trisilylamine adsorbed on hydroxylated bixbyite Y2O3(111), with 3.1 bridging OH per nm², 0.52 intact molecules per nm² by r²SCAN+rVV10 -> shortest bond from adsorbate N to surface Y 2.86 Å, shortest bond from adsorbate H to surface Y 2.32 Å, shortest bond from adsorbate Si to surface O 1.75 Å, largest change in Si-H bond length on adsorption 0.100 Å, largest change in Si-N bond length on adsorption 0.062 Å